We ran r²SCAN on substitutional As on the O site (site 6 of 7) in Zn$_{2}$SeMoO$_{7}$ (P2$_{1}$) (1 in every 28 substituted) and found that its calculated largest gap near E$_{F}$ is 1.162 eV and its calculated occupied-unoccupied gap is 1.162 eV.